| compound | system | theory | remark | e²qQ/h for ²⁵Mg [MHz] | net unpaired spin inside the atomic Voronoi polyhedron [electrons] |
|---|---|---|---|---|---|
| magnesium oxide | Ga$_{Mg}$–Li$_{Mg}$ pair, charge -1, spin 1/2, about C2v symmetry, nucleus: Mg with 6 O at 2.05 to 2.11 Å, 4.23 Å from the atom with the most spin, mean of 2 alike | DD-PBE0 on HSE06 geometries | this charge is never the stable one | -2.22 | 0.009 |